DFT results

| Compound | Space group | Theory | Result |
|---|---|---|---|
| MgAg2K3F9 | P4/mmm | DFT (r2SCAN) | ε1 at 633 nm -1.0; imaginary part of the dielectric function at 633 nm 0.58 |
| TcBr2 | C2/m | r2SCAN+rVV10 | net magnetic moment μ 0.00 μB/atom |
| Sr2YNbO6 | C2/m | DFT (r2SCAN) | me* 0.95 m0 |
| InRb2CsI4 | P2/m | r2SCAN+rVV10 | VB1–VB2 splitting 0.75 eV |
| La2RuIr3 | P63/mmc | DFT (r2SCAN) | ωp 3.28 eV; √⟨v_F²⟩ 3.87 ×10⁵ m/s; product of resistivity and mean free path 18.2 ×10⁻¹⁶ Ω m²; ħω_p,min 2.42 eV; ωp,max 4.54 eV; product of bulk resistivity and mean free path (ρ0λ) along the optimal axis 9.82 ×10⁻¹⁶ Ω m² |
| C10H14O3 | P21 | r2SCAN+rVV10 | avg. Bader charge (C) 0.27 e; avg. Bader charge (H) 0.07 e; avg. Bader charge (O) -1.20 e |
| CoLiNa2F6 | I4/m | r2SCAN+U | Co–F nearest-neighbor distance 1.84 Å; Li–F nearest-neighbor distance 1.97 Å; Na–F nearest-neighbor distance 2.37 Å |
| CdSe | P42/mnm | r2SCAN + SOC | spin-splitting energy ΔE (VB) 0.00 meV; VB spin-splitting coefficient α 0.00 eV Å; spin splitting of the conduction band 0.00 meV; spin-splitting parameter α of the conduction band 0.00 eV Å |
| CsK2TeF | P4/mmm | r2SCAN+rVV10 | in-plane electron effective mass m*ab 0.46 m0; electron m* (∥ c) 0.21 m0 |
| PdLa2LiO6 | P21/c | DFT (r2SCAN) | m(Pd) 0.27 μB |
| CeRb2Cs3F9 | P-3m1 | DFT (r2SCAN) | avg. Bader charge (Cs) 0.91 e; avg. Bader charge (Rb) 0.89 e; avg. Bader charge (Ce) 2.61 e; avg. Bader charge (F) -0.79 e |
| NpB3F12 | P63/m | r2SCAN+U | B–F nearest-neighbor distance 1.33 Å; Np–F nearest-neighbor distance 2.45 Å |
| ScCdAgCl6 | P-31c | r2SCAN+rVV10 | electric field gradient Vzz at Ag -0.27 ×10²¹ V/m²; EFG asymmetry (Ag) 0.00; electric field gradient Vzz at Cd 1.28 ×10²¹ V/m²; EFG asymmetry (Cd) 0.00; electric field gradient Vzz at Sc 0.014 ×10²¹ V/m²; EFG asymmetry (Sc) 0.00 |
| PtNbTi2N | P4/mmm | DFT (r2SCAN) | d ln μ/d ln V of the magnetic moment μ 2.12; modulus of hydrostatic compression 225 GPa |
| La4As2SeS | Imma | r2SCAN+rVV10 | density of states at the Fermi level 0.39 per eV per atom |
| Ra2CuMn(P2O7)2 | P1 | hybrid DFT (HSE06) | largest magnitude of the magnetisation integrated over one Mn-centred atomic sphere 4.16 μB; largest magnitude of the magnetisation integrated over one Cu-centred atomic sphere 0.79 μB |